Formula; System; Theory; Remark; ¹⁷O quadrupole coupling C_Q (eQV_zz/h) [MHz]; Quadrupolar asymmetry
amorphous InGaZnO4; "O atom (bonded to 1 In, 1 Ga and 1 Zn; 2.81 Å from the defect) at interstitial H (charge -1; as H on metal; nearest metals In at 1.9 Å, In at 2.0 Å, Ga at 3.2 Å, Ga at 3.3 Å and Ga at 3.4 Å)"; DFT-r2SCAN; "such values missed their lab check; a learned potential made the glass; usually not the lowest form at this charge; includes a lasting rearrangement of the glass"; 4.84; 0.19